First-principles data

According to RPBE//r2SCAN+rVV10, the etch step (*Si)SiH2F → *SiF + SiH2(g) (SiH2 leaving) on Si(111) with one H on each top Si atom (simulation cell with a 1.15 nm² cross-section parallel to the surface) (remark: r2SCAN+rVV10 missed its lab check on barriers; the products lie above the transition state; the saddle covers only part of the step) has an activation barrier of 2.46 eV.

At the rev-vdW-DF2//r2SCAN+rVV10 level, the etch step (*O)3SiF + HF(g) + H2O(g) → (*O)2SiF2 + *OH + H2O(g) (HF breaking the Si-O back bond, with H2O as the proton's relay) on OH-terminated α-cristobalite SiO$_2$(101) (4.9 single silanols/nm²) (simulation cell with a 1.63 nm² cross-section parallel to the surface) (remark: r2SCAN+rVV10 missed its lab check on barriers; a lower path may exist) shows an activation barrier (from the adsorbed state) of 1.36 eV, a transition-state energy (relative to the separated reactants) of 0.11 eV and a reverse barrier (from the adsorbed products) of 0.38 eV.

At the optB88-vdW//r2SCAN+rVV10 level, the reaction Mo(C6H6)2 → Mo(C6H6)* + C6H6 at a full inhibitor layer of acetic acid (bound by AcOH + NH2* → C2H3O2* + NH3; 4.3 per nm²) on amorphous Si3N4 with 4.3 NH2 and 4.3 NH per nm² (1.16 nm² cell) (remark: not checked against measurements; from a constrained structure, not a true saddle; its edge-sharing tetrahedra may be unusually reactive; one patch of a glass that a learned potential made; the slab has a lower form; the true top may be higher) shows an activation barrier (from the adsorbed state) of 1.31 eV.

At the RPBE//r2SCAN+rVV10 level, the reaction Cl* + H* → HCl(g) (recombinative desorption) at the two atoms of one dimer (Si-Cl and Si-H) on otherwise clean 2×1-reconstructed Si(001) with one Ge atom at the closest like top site that shares no bond with the site (cell cross-section 2.36 nm² parallel to the surface) (remark: r2SCAN+rVV10 missed its lab check on barriers; a lower path may exist; no saddle was found) shows an activation barrier of 2.29 eV.

According to r2SCAN+rVV10, the reaction HfCp(NMe2)3 → C11H22HfN3* + H* (by C-H scission; HfCp(NMe2)3 = (cyclopentadienyl)tris(dimethylamido)hafnium) on clean (0001) facet of Ru (cell footprint 1.01 nm²) (remark: this method missed its lab check on barriers; crowded by its periodic images) has an activation barrier (from the adsorbed state) of 0.40 eV and a transition-state energy (relative to the separated reactants) of -3.05 eV.

According to HSE06-D3(BJ)//r2SCAN+rVV10 with a ωB97M-V cluster correction, the reaction Si2H6(g) → Si2H5* + H* (dissociative adsorption) at the two atoms of one dimer (bare Ge and bare Ge) on Cl-terminated Ge(001)-(2×1) except at the reaction site (cell cross-section 2.56 nm² parallel to the surface) (remark: r2SCAN+rVV10 missed its lab check on barriers) has an activation barrier (from the adsorbed state) of 0.97 eV, a transition-state energy (relative to the separated reactants) of -0.06 eV, a reverse barrier of 1.82 eV and an overall barrier (largest rise from any state to a later one) of 0.97 eV.

According to optB88-vdW//r2SCAN+rVV10, the reaction OH* + aniline → NHPh* + H2O on amorphous Al2O3 with 7.2 OH per nm² (1.11 nm² cell) (remark: r2SCAN+rVV10 missed its lab check on barriers; one patch of a glass that a learned potential made; the slab has a lower form) has an activation barrier (from the adsorbed state) of 1.61 eV and a transition-state energy (relative to the separated reactants) of 0.08 eV.